[r²SCAN] Ti2TaH2 (No. 139): net moment = 0.00 μB per atom
[rev-vdW-DF2] GeOF2 (No. 15): net moment = 0.00 μB per atom
[r²SCAN] InBF4 (No. 62): net moment = 0.00 μB per atom
[r²SCAN] SnF2 (No. 90): net moment = 0.00 μB per atom
[rev-vdW-DF2] BiBr (C2/m): net moment = 0.00 μB per atom
[HSE06] Zn2SnTe4 (I-4): net moment = 0.00 μB per atom
[r2SCAN+rVV10] PtTe (No. 194): net moment = 0.00 μB per atom
[r2SCAN+rVV10] Sr3As12P2 (No. 14): net moment = 0.00 μB per atom
[r²SCAN] CsCo2P2 (No. 139) (remark: the magnetic order is undecided): net moment = 0.00 μB per atom
[r²SCAN] ScCoSb (No. 62): net moment = 0.33 μB per atom
[r²SCAN] post-aragonite SrCO3 (No. 59): net moment = 0.00 μB per atom
[r²SCAN] RhPdPt2H (R3m) (remark: the magnetic order is undecided): net moment = 0.35 μB per atom